Simulation summary

| Formula | Symmetry | Case | Theory | Near-Fermi-level density of states (DOS, window half-width ≈ 0.4 eV) [states/eV per atom] |
|---|---|---|---|---|
| AlTa4B10 | P6/mmm | niobium incorporated on the tantalum sublattice (NbTa) (site 1 of 2), 25% Nb | HSEsol+SOC | 0.211 |